Calculated properties

α-Al2O3 (R-3c), Ag on Al's site, charge +1, spin 1/2, about C1 symmetry, nucleus: Ag with 6 O at 1.96 to 2.12 Å, part of the defect and with the most spin by PBEsol on HSE06 geometries (remark: transition-metal guests' couplings missed their lab check; the orbital term is left out, and may be large) -> silver-107 anisotropic hyperfine interaction parameter b (with A∥ = a + 2b) -23.4 MHz